First-principles data

Cd2Hg2SSe3 (Pm, #6) by r²SCAN-L -> energy of mixing from Cd4SSe3 and Hg4SSe3 in the Pm structure 3.789 meV/atom